Computed values

Formula	Space group	Case	Functional	Remark	Effective mass of electrons [m_e]
Cd6S5Te	R3, #146	+0.5% uniaxial strain along [1-100]	HSE06	-	0.16
WMoO6	-	sheet, -0.8% biaxial strain in its plane	TASK	-	0.52
Mg3Cd3Se4Te2	P3m1	-	EV93	-	0.18
Si2HCl5	P21/c	-	r2SCAN+D3(BJ)	doubtful	2.24
vacancy-ordered double perovskite Cs2TeBr6	Fm-3m	+1.5% uniaxial strain along [001]	r2SCAN	-	0.46
Ca6SO2Br6	P-31m, #162	on the lattice of Ca6SO2Cl6	r2SCAN+D3(BJ)-ATM	-	0.69
Ca2SnSiP4	I-4	on the lattice of Cd2SnSiP4	HSE06	-	0.67
Sc2VPO8	I-4m2, #119	at 3 GPa	HSE06	-	1.49